Computed values

LDA gives orthorhombic Cd3SeSTe (C2221, #20) a compression modulus of 54 GPa.